Simulation summary

MACE-MPA-0 (machine-learned potential) predicts that rhombohedral AlBiO3 (R3c) (+2% isotropic strain within the (0001) plane) has a strain energy of 10.08 meV/atom and an average in-plane stress (tensile positive) of 6.677 GPa. DFT (r2SCAN) gives BaO2Sn (P4mm) (-0.75% isotropic strain within the (001) plane) a calculated band gap of 1.14 eV. PET-OMat-S+D3(BJ) (machine-learned potential) predicts that Li2TiWO6 (R3) has an incompressibility of 128 GPa. PBE+D3(BJ) predicts that a two-dimensional (2D) nanosheet of GeI4Sn (strained -0.75% along both in-plane axes) has a conduction-band effective mass of 0.26 m_e. DFT (PBEsol) predicts that C3HfTa2 (I4/mmm) (remark: doubtful: it includes the strain energy of another functional's geometry) has a formation energy per atom of -0.79 eV per atom. DFT (PBE) predicts that HfS4Sn (Pmn21) (pressure: 20 GPa) has a volume of 18.6 A^3/atom. MACE-MPA-0 (machine-learned potential) gives CHfNV (R3m) a formation energy per atom of -1.05 eV per atom. DFT-LDA gives Cd2O4S2TiZr (I4mm) a frequency of the lowest Γ-point optical mode (negative values denote imaginary frequencies) of -170.2 cm^-1. PET-OMat-S (machine-learned potential) predicts that Cs2MoNaF6 (Fm-3m) has a frequency of the lowest Γ-point optical mode (negative values denote imaginary frequencies) of 67.02 cm^-1. rVV10 gives FeMn2 (P-3m1) (remark: doubtful; without LO-TO splitting) a top zone-centre optical mode of 280 cm^-1. PBE+D3 predicts that In5PSb4 (R3m) (remark: doubtful: it includes the strain energy of another functional's geometry) has a formation energy per atom of -0.11 eV per atom. DFT (PBEsol) predicts that Al2GaGeSr2 (Pmm2) (-0.75% isotropic strain within the (100) plane) has an a of 4.362 Å, a unit cell dimension b of 4.667 Å, a lattice constant c of 7.452 Å, a theoretical density of 4.066 g/cm^3, a ⟨dNN⟩ of 2.792 Å and a shortest Al–neighbor distance in the first coordination shell of 2.486 Å. rev-vdW-DF2 predicts that NiAsS3 (C2/m) has a volume of 18.3 A^3/atom. MACE-MPA-0 (machine-learned potential) gives Sn2GeSi (P-4m2) an elastic stiffness constant C44 of 29.56 GPa, a ν (Hill average) of 0.332, a Vickers hardness HV from an empirical formula of 3.561 GPa, a longitudinal wave speed cL in a polycrystal of 4.309 km s⁻¹, a transverse acoustic velocity vT in polycrystalline form of 2.163 km s⁻¹ and a Debye temperature (elastic) of 238.3 K. DFT (PBEsol) predicts that AlInN4Y2 (P3m1) has a theoretical density of 5.070 g/cm^3, a ⟨dNN⟩ of 2.084 Å, an a of 3.597 Å, a lattice constant c of 10.98 Å and a ⟨dNN⟩ (Y site, 4-fold coordination) of 2.207 Å. SevenNet-0+D3(BJ) (machine-learned potential) predicts that Hf2ZrS6 (R-3) has a volume of 21.6 A^3/atom.